Lu8CNO6 in Fm-3m / DFT-HSE06 / polycrystalline longitudinal elastic wave velocity v_l: 5.159 km/s / polycrystalline shear wave velocity: 3.116 km/s / Debye temperature from elastic wave velocities: 434.4 K
PtZn7 in Fm-3m, Ga on the Pt site, 1 in 4 / DFT-r2SCAN / electronic DOS in a window of about ±0.4 eV centered on the Fermi energy: 0.284 states/eV per atom
Li2S(11-20) surface in P6_3/mmc, 9.7 Å film / DFT-r2SCAN / ionization potential: 5.27 eV
Nb3Ni in Pm-3n, Pt on the Ni site, 1 in 8 / DFT-HSE06 / substitutional energy: -1.87 eV
Cd2ZnS3(010) surface in Pmn2_1, 12.1 Å film / DFT-r2SCAN / EA: 4.07 eV
Y5CS5 in P-1, neutral vacant Y site (site 2 of 3), 33-atom cell / DFT-PBEsol / electronic DOS in a window of about ±0.4 eV centered on the Fermi energy: 0.054 states/eV per atom
W3Mo2S5Se5 in Cm, free-standing 2D crystal, 1 layer / rVV10 / energy of cleavage: 0.45 J/m^2
Co6GaAl5(010) surface in Cmmm, 6.0 Å film / MACE-MPA-0 (machine-learned potential) / γ_surf: 2.08 J/m^2
RaAg2SnS4 in I222, (010) surface, 7.2 Å film / DFT-r2SCAN / γ_surf: 0.28 J/m^2
ScBi3S6 in P21/m / DFT-HSE06 / conduction-band effective mass: 0.43 m0
La2H4BrCl in P2/m / PET-MAD-S 1.6+D3(BJ) (machine-learned potential) / bulk modulus: 32 GPa
Na2MnP2O7 in P-1, Mg on the Na site (5-fold site), 1 in 8 / DFT-HSE06 / lattice parameter a: 5.246 Å / length of lattice vector b: 6.618 Å / unit cell dimension c: 9.477 Å / average of the 5 shortest interatomic distances from the doping site: 2.058 Å / relative change in volume per atom: -1.663 %
TaMoN in P4/nmm, B on the N site, 1 in 8 / DFT-r2SCAN (remark: doubtful) / substitutional energy: 1.72 eV
Ca3Co4Ga2 in C2/m, (110) surface, 7.6 Å film / PET-OMat-S (machine-learned potential) / γ_surf: 1.13 J/m^2
VNiSi in Pnma / BEEF-vdW (remark: doubtful: it includes the strain energy of another functional's geometry) / ΔE_f: -0.55 eV/atom
Hf2Ti2VSe10 in C2/m, sheet, 1 layer / HSEsol / maximum site-projected spin moment: 1.724 Bohr magnetons